Calculated properties

Q: What does rev-vdW-DF2 give for an ordered monolayer of the carboxylic acid C8H8O2 (R-COOH → RCOO* + ½ H2, R = benzyl) on bare Ir(111) surface (molecules packed at 3.93 per nm², 2 to a cell) (remark: not checked against measurements)?
A: The work function of the unfunctionalized surface is 5.79 eV.

Task: estimate the optB88-vdW on rev-vdW-DF2 geometries result for an ordered monolayer of the phosphonic acid C6H2F5O3P (R-PO(OH)2 → RPO3H* + ½ H2, R = pentafluorophenyl) on bare Ta(110) (4.35 molecules per nm², 2 per cell) (remark: not checked against measurements; noisy by about 0.05 eV).
Answer: work function of the unfunctionalized surface 4.99 eV

Task: estimate the BEEF-vdW on rev-vdW-DF2 geometries result for an ordered monolayer of the carboxylic acid C7H6O2 (R-COOH → RCOO* + ½ H2, R = phenyl) on bare Al(111) surface (molecules packed at 4.84 per nm², 2 to a cell) (remark: not checked against measurements).
Answer: work function of the unfunctionalized surface 4.28 eV